Calculated properties

When the (001) facet of GaZr<sub>3</sub> (space group Pmma) is calculated with the study of adsorption in HSE06+D4 (starting from r2SCAN's structures), the energy of adsorption of hydrogen from D4-corrected HSE06 is -0.50 eV.

We ran the study of adsorption in HSE06+D4 (starting from r2SCAN's structures) on the (100) facet of Ba<sub>3</sub>S<sub>8</sub>V<sub>2</sub> (space group C2/c) (slab: large) and found that its energy of adsorption of hydrogen from D4-corrected HSE06 is 0.28 eV.